DFT results

hexagonal MoTe₂ (0001) on MnPS₃ (001) / r²SCAN+rVV10 with HSE06 band edges / valence offset (film less substrate): 1.73 eV / conduction offset (film less substrate): -0.0485 eV